Computed values

(10-11)-oriented In$_2$Ni$_2$Mg$_3$ surface (R-3m), thickness t = 11.5 Å by BEEF-vdW (remark: doubtful: it includes the strain energy of another functional's geometry) → surface energy 0.9 J/m2